Simulation summary

## single Si vacancy at the Si-terminated PdSi(011) surface (MnP type), ideal surface with the energetically preferred termination
RPBE + transition-state theory with r²SCAN vibrations results
remark: the same calculation in r2SCAN missed its lab check on pure metals' adatoms; this ideal face wouldn't be stable in equilibrium
log10 of the defect's own diffusion coefficient in cm²/s at 300 °C (across [100]): -11.1
log10 of the surface mass-transport diffusivity δD in cm³/s at 100 °C (across [100], stoichiometric crystal): -27.8
log10 of the surface mass-transport diffusivity δD in cm³/s at 300 °C (across [100], stoichiometric crystal): -21.7
log10 of the surface mass-transport diffusivity δD in cm³/s at 400 °C (across [100], stoichiometric crystal): -20.0

## C atom occupying a grain-boundary interstice in hcp Ru, asymmetric 70° boundary, (10 -6 -4 1)/(8 -6 -2 -9), number 89 of 94 candidate sites, most stable first, ranked by a machine-learned force field, solute areal density 0.99 nm⁻²
r2SCAN results
remark: not checked against measurements
segregation energy from its most stable site in bulk Ru (negative if bound): 0.43 eV

## Ge (Fd-3m) with Bi on 3.12% of the Ge sites (1.4×10²¹ cm⁻³), periodic array of neutral dopants, at the undoped r2SCAN lattice, no spin-orbit coupling, conduction band edge taken at L
LAK on r²SCAN geometries results
remark: not checked against measurements
computed band gap of the undoped host: 0.754 eV

## β-Si₃N₄(0001) slab carrying 6.0 OH and 6.0 NH surface groups per nm², reaction O-H* + HfCl4 → O-HfCl3* + HCl at a full inhibitor layer of (dimethylamino)trimethylsilane (bound by SiMe3(NMe2) + H* → SiC3H9* + C2H7N; 2.0 per nm²), less one molecule per cell,, 10 Pa gas pressure, 1.50 nm² cell
transition-state theory on optB88-vdW//r²SCAN+rVV10 results
remark: not checked against measurements; from a constrained structure, not a true saddle; the slab has a lower form; with estimated vibrations
log10 of the net rate per site in s⁻¹, ignoring competing reactions (150 °C): -4.5
log10 of the net rate per site in s⁻¹, ignoring competing reactions (250 °C): -1.2
log10 of the net rate per site in s⁻¹, ignoring competing reactions (350 °C): 1.1

## TiSi₂ (titanium disilicide) (Fddd, No. 70), interstitial hydrogen atom, axes labelled so that c > b > a
r2SCAN results
relaxation volume (192-site supercell): 2.3 Å³
distance from the defect atom to the nearest Si atom: 1.79 Å
Bader charge of the H defect atom: -0.68 e

## amorphous In-Ga oxide (In:Ga = 1:2), Ga atom (neighbours O at 1.82, 1.83 and 1.88 Å; nearest metal Ga at 3.03 Å; 1.87 Å from the defect) with the most spin in its sphere at an O vacancy (charge +1; the missing O was bonded to 2 In and 1 Ga; nearest metals Ga at 1.9 Å, In at 2.1 Å, In at 2.4 Å, Ga at 3.0 Å and Ga at 3.4 Å)
r2SCAN results
remark: not checked against measurements; a learned potential made the glass; this method's Ga and In couplings were 30 to 70% too small in two measured radicals; the isotropic part lacks core polarization; this form is never the stable one in HSE06
isotropic ⁶⁹Ga hyperfine coupling: 955 MHz
principal ⁶⁹Ga hyperfine value (smallest in size): 904 MHz
principal ⁶⁹Ga hyperfine value (middle in size): 909 MHz
principal ⁶⁹Ga hyperfine value (largest in size): 1051 MHz

## aqueous conversion of [Ce(SO4)2(H2O)6]⁻ (tricapped trigonal prismatic, doublet, ligand bound by 3 sulfuryl O) to [Ce(SO4)2(H2O)7]⁻ (capped square antiprismatic, doublet, ligand bound by 2 sulfuryl O), balanced by liquid water; ligand, in any protonation state: sulfate
LC-ωPBE-D3(BJ)/SMD//B3LYP-D4 with no outer waters results
remark: not checked against measurements
standard Gibbs energy change at 25 °C: 19.5 kJ/mol

## bare RuAl (110) substrate, Zr atom (bonded to 3 N and 5 C) of intact adsorbed ZrCp(NMe2)3, surface coverage 1.00 nm⁻²
PBEsol ΔSCF on r²SCAN+rVV10 geometries results
remark: its lab check passed, but had no case like this; its calibration, in a metal, may not carry over; less sure for a transition metal in a compound
core-level Zr 3d5/2 binding energy (from the Fermi level, calibrated to one measured line): 180.15 eV